Computed values

Task: estimate the ωB97M-V/SMD//B3LYP-D4 result for the OH⁻ cleavage TS of the Sc-N bond of the ScN cluster model ScF2(H2O)-NHSc(OH)2(H2O) in aqueous solution (3 further explicit waters, etchant at 1 mol/L, hydrolysis; at this point: Sc-N breaks and H transfer).
Answer: Sc-N Wiberg bond order (bond to the leaving group) 0.14, q_IAO(central Sc) 1.40 e and IAO charge on the leaving N -1.01 e